Calculated properties

1. TiO (P-62m), Ag substituting for Ti (3-fold site), 1 in 18: HSE06 average DOS within approximately ±0.4 eV of the Fermi level 0.180 states/eV per atom
2. MgBeZn2Te4 (P3m1), (11-20) surface, 8.5 Å film: r²SCAN calculated lowest direct bandgap 2.875 eV